Calculations on LaScYSbO6 (R3) with SevenNet-0 (machine-learned potential) (remark: doubtful: the cell and its end members may not have kept one structure) yield an excess enthalpy over a mechanical mixture of R3 LaScY2O6 and R3 LaScSb2O6 of 74.58 meV atom⁻¹.